Calculations on monoclinic Sn$_3$GeSi$_2$N$_8$ (Pm, monoclinic) (uniaxial strain ∥ [010]: +1.5%) with PBE yield a mean electron effective mass of 0.23 m_e. With LDA, we obtain for tetragonal In$_4$PAsSb$_2$ (I$\bar{4}$, tetragonal) a lattice constant a of 6.204 Å, a lattice constant c of 12.33 Å, a density of 5.659 g/cm³, a mean distance to the nearest neighbour of 2.616 Å, a shortest distance from As to its first shell of neighbours of 2.621 Å and a longest distance from As to its first shell of neighbours of 2.621 Å. With SevenNet-l3i5 (machine-learned potential), we obtain for trigonal WReS$_4$ (P$\bar{3}$m1, trigonal) (remark: doubtful: it includes the strain energy of another functional's geometry) a formation energy of -0.5 eV/atom. Calculations on Tb2Co14Al3 (R-3m) with PBE yield a lattice constant a of 8.341 Å and a lattice constant c of 12.30 Å.